gallium nitride, point defect Na_{Ga}, charge 0, spin 1, about Cs symmetry, nucleus: Ga with 4 N at 1.89 to 1.98 Å, 4.8 Å from the atom with the most spin, mean of 3 alike by HSE06 (remark: the isotropic part lacks core polarization) => isotropic ⁶⁹Ga hyperfine coupling a -5.87 MHz, axial ⁶⁹Ga hyperfine coupling b (A∥ = a + 2b) 0.33 MHz
β-Ga2O3 [C2/m], N on O's site next to N on O's site, charge +1, spin 1/2, on the O site with 3 Ga at a mean 1.87 Å and the O site with 3 Ga at a mean 1.87 Å, about C2h symmetry, nucleus: Ga with 3 O at 1.82 to 1.87 Å and 1 N at 1.97 Å, 1.97 Å from the atom with the most spin, mean of 4 alike by PBEsol on HSE06 geometries (remark: this charge is never the stable one; the isotropic part lacks core polarization) => isotropic ⁶⁹Ga hyperfine coupling a -2.08 MHz, axial ⁶⁹Ga hyperfine coupling b (A∥ = a + 2b) 5.85 MHz